Calculated properties

[r²SCAN] In₄Al₂N₅As (Cm), neutral In vacancy (V_{In}) (site 1 of 4), 36-atom cell, from the pure elements: E_f = 3.4 eV
[HSE06] Ga₃Al₃B₂P₈ (R3m), As incorporated on the P sublattice (As_{P}) (site 1 of 8), 1 in 24: calculated maximum gap around the Fermi energy = 1.556 eV, calculated energy gap between occupied and unoccupied states = 1.556 eV
[HSE06] YRh₂Sn (P6₃/mmc): density of states within about 0.4 eV of the Fermi energy = 0.500 states/eV per atom
[r2SCAN+D3(BJ)] Hf₄ZrSTe₉ (Cm), freestanding sheet, 2 layers: E_vac − EF = 4.9 eV
[AM05] CaCuF₅ (P1̄) (remark: not the ground state): density of states within about 0.4 eV of the Fermi energy = 0.526 states/eV per atom, maximum spin magnetic moment on a single atom = 0.001 Bohr magnetons
[TM] TiVRu (I4mm), W substituting for Ti, 1 in 9 (remark: doubtful: it includes the strain energy of another functional's geometry): substitutional energy = 0.8 eV
[SevenNet-l3i5 (machine-learned potential)] RbMn₅S₈ (C2/m): mean atomic volume = 18 Å³/atom
[HLE17] TaSe₂H (R3m), neutral Ta vacancy (V_{Ta}), 28-atom cell: calculated energy gap between occupied and unoccupied states = 0.000 eV
[HSE06] Rb₃FeO₃ (C2/m), In incorporated on the Fe sublattice (In_{Fe}), 1 in 4: calculated maximum gap around the Fermi energy = 3.056 eV, calculated energy gap between occupied and unoccupied states = 3.056 eV, net spin magnetization integrated over the cell = 5 Bohr magnetons, maximum spin magnetic moment on a single atom = 3.868 Bohr magnetons
[PBEsol] Zr₄NbN₅ (R3̄m), neutral N vacancy (V_{N}) (site 3 of 3), 30-atom cell: density of states within about 0.4 eV of the Fermi energy = 0.347 states/eV per atom
[LDA] AgInGeSe₄ (I4̄), neutral In vacancy (V_{In}), 35-atom cell, from the pure elements (remark: doubtful: it includes the strain energy of another functional's geometry): E_f = 3.4 eV
[r2SCAN+D3(BJ)] BeZn4Te5 (R3m), Ga substituting for Zn (site 3 of 4), 1 in 16: substitutional energy = 1.4 eV